Simulation summary

[r2SCAN + SOC] Mg2HfZrN4 (P2/m), electrons: thermopower at 900 K for a doping level of 1e+18 cm⁻³ = -639 μV/K, thermopower at 900 K for a doping level of 1e+19 cm⁻³ = -441 μV/K, thermopower at 900 K for a doping level of 1e+20 cm⁻³ = -249 μV/K, thermopower at 900 K for a doping level of 1e+21 cm⁻³ = -92 μV/K
[r2SCAN + SOC] In2TiO5 (Pnma), electrons: thermopower at 900 K for a doping level of 1e+18 cm⁻³ = -492 μV/K, thermopower at 900 K for a doping level of 1e+19 cm⁻³ = -297 μV/K, thermopower at 900 K for a doping level of 1e+20 cm⁻³ = -124 μV/K
[HSE06 + SOC] BaNb2V2O11 (R-3m, rhombohedral), electron carriers: thermopower at 900 K for a doping level of 1e+18 cm⁻³ = -731 μV/K, thermopower at 900 K for a doping level of 1e+19 cm⁻³ = -533 μV/K, thermopower at 900 K for a doping level of 1e+20 cm⁻³ = -339 μV/K, thermopower at 900 K for a doping level of 1e+21 cm⁻³ = -164 μV/K
[r2SCAN + SOC] hexagonal BaH2, holes: thermopower at 900 K for a doping level of 1e+18 cm⁻³ = 579 μV/K, thermopower at 900 K for a doping level of 1e+19 cm⁻³ = 382 μV/K, thermopower at 900 K for a doping level of 1e+20 cm⁻³ = 193 μV/K, thermopower at 900 K for a doping level of 1e+21 cm⁻³ = 75 μV/K
[HSE06 + SOC] Ba3MgNb2O9 (P-3m1), holes: thermopower at 900 K for a doping level of 1e+18 cm⁻³ = 837 μV/K, thermopower at 900 K for a doping level of 1e+19 cm⁻³ = 639 μV/K, thermopower at 900 K for a doping level of 1e+20 cm⁻³ = 441 μV/K, thermopower at 900 K for a doping level of 1e+21 cm⁻³ = 242 μV/K
[r2SCAN + SOC] ordered Cs0.5Li0.5Br (P4/nmm, tetragonal), holes: thermopower at 900 K for a doping level of 1e+18 cm⁻³ = 752 μV/K, thermopower at 900 K for a doping level of 1e+19 cm⁻³ = 554 μV/K, thermopower at 900 K for a doping level of 1e+20 cm⁻³ = 356 μV/K, thermopower at 900 K for a doping level of 1e+21 cm⁻³ = 160 μV/K
[HSE06 + SOC] Nb9VO25 (I-4, tetragonal), electron carriers: thermopower at 900 K for a doping level of 1e+18 cm⁻³ = -680 μV/K, thermopower at 900 K for a doping level of 1e+19 cm⁻³ = -482 μV/K, thermopower at 900 K for a doping level of 1e+20 cm⁻³ = -285 μV/K, thermopower at 900 K for a doping level of 1e+21 cm⁻³ = -111 μV/K
[r2SCAN + SOC] 12R-Cs2NaAlF6, holes (remark: The holes are so heavy that they may hop rather than move in bands, which the calculation assumes): thermopower at 900 K for a doping level of 1e+18 cm⁻³ = 951 μV/K, thermopower at 900 K for a doping level of 1e+19 cm⁻³ = 753 μV/K, thermopower at 900 K for a doping level of 1e+20 cm⁻³ = 555 μV/K, thermopower at 900 K for a doping level of 1e+21 cm⁻³ = 358 μV/K
[r2SCAN + SOC] Ca2Ti2SnO8 (C2/m), holes: thermopower at 900 K for a doping level of 1e+18 cm⁻³ = 876 μV/K, thermopower at 900 K for a doping level of 1e+19 cm⁻³ = 678 μV/K, thermopower at 900 K for a doping level of 1e+20 cm⁻³ = 480 μV/K, thermopower at 900 K for a doping level of 1e+21 cm⁻³ = 282 μV/K
[r2SCAN + SOC] La2YScO6 (P21/c, monoclinic), holes: thermopower at 900 K for a doping level of 1e+18 cm⁻³ = 846 μV/K, thermopower at 900 K for a doping level of 1e+19 cm⁻³ = 647 μV/K, thermopower at 900 K for a doping level of 1e+20 cm⁻³ = 449 μV/K, thermopower at 900 K for a doping level of 1e+21 cm⁻³ = 252 μV/K
[HSE06 + SOC] Na2TeO4 (Pbcn), holes (remark: The holes are so heavy that they may hop rather than move in bands, which the calculation assumes): thermopower at 900 K for a doping level of 1e+18 cm⁻³ = 822 μV/K, thermopower at 900 K for a doping level of 1e+19 cm⁻³ = 623 μV/K, thermopower at 900 K for a doping level of 1e+20 cm⁻³ = 425 μV/K, thermopower at 900 K for a doping level of 1e+21 cm⁻³ = 227 μV/K
[r2SCAN + SOC] Nb2Ru3Sn2 (R3m, rhombohedral), holes (remark: The undoped crystal's own electrons and holes change the coefficient by 10 μV/K or more up to 10¹⁸ per cm³ at 300 K, up to 10¹⁹ at 600 K and up to 10²⁰ at 900 K, and the second set's often at heavier doping and lower temperature too. Those values, of which some even have their sign reversed, hang on the gap, and on giving electrons and holes the same relaxation time. HSE06 gives these bands a gap of 0.69 eV): thermopower at 900 K for a doping level of 1e+18 cm⁻³ = -66 μV/K, thermopower at 900 K for a doping level of 1e+19 cm⁻³ = -26 μV/K, thermopower at 900 K for a doping level of 1e+20 cm⁻³ = 223 μV/K, thermopower at 900 K for a doping level of 1e+21 cm⁻³ = 149 μV/K